compound; symmetry; system; theory; minimum direct band gap E_g (G0W0 on r2SCAN) [eV]; E_g,dir − E_g (G0W0 on r2SCAN) [eV]; experiment
Na2In2GeSe6; Cc; start: r²SCAN; G₀W₀@r2SCAN; 3.06; 0.00; band gap = 2.47 eV (monoclinic)
Rb2CuTaS4; Fddd; start: r²SCAN; G₀W₀@r2SCAN; 3.93; 0.19; -
defect chalcopyrite mercury thiogallate; I-4; start: r²SCAN; G₀W₀@r2SCAN; 3.03; 0.00; smallest direct gap = 2.85 eV (single crystal, 300 K, approximate, onset of direct transitions, Schottky barrier photosensitivity spectrum)
3R-molybdenum disulfide; -; start: r²SCAN; G₀W₀@r2SCAN; 2.27; 1.12; -
magnesium cyanamide (MgCN2); R-3m; start: r²SCAN; G₀W₀@r2SCAN; 7.21; 0.48; -
lanthanum silver tin sulfide (La3AgSnS7); P6_3; start: r²SCAN; G₀W₀@r2SCAN; 3.47; 0.19; -
Na2Se2O7; P-1; start: r²SCAN; G₀W₀@r2SCAN; 6.89; 0.10; -
lead tin telluride (PbSnTe2); R-3m; start: r²SCAN; G₀W₀@r2SCAN; 0.69; 0.00; -